Within r²SCAN, Na₆Zn(SO₄)₄·2H₂O in P1̄ is found to have an average net Bader charge per Na atom of 0.91 e, an average net Bader charge per Zn atom of 1.45 e, an average net Bader charge per H atom of 0.64 e, an average net Bader charge per S atom of 4.06 e and an average net Bader charge per O atom of -1.43 e.

MnNiPt₆ in P4/mmm was studied in r²SCAN, where its largest local spin moment inside an integration sphere equals 4.08 μB.